Simulation summary

Compound & Case & Functional & Remark & IR intensity per cell with the field normal to the surface [km/mol] \\
\hline
a-SiO$_{2}$ (4.1 OH/nm²) & band of the antisymmetric C-H stretch of CH3 bonded to N (the higher in wavenumber of 2 such; 2 modes per cell) at the reacting site before the step O-H* + (O)2Hf(C5H5)(NMe2)* → (O)3Hf(C5H5)* + HNMe2 (earlier: HfCp(NMe2)3 binds at O-H and loses NMe2 as HNMe2, then the grafted group loses NMe2 as HNMe2 to another O-H), computational cell 1.5 nm² in area & rev-vdW-DF2 & not checked against measurements; one small patch, and a learned potential made the glass & 0.7 \\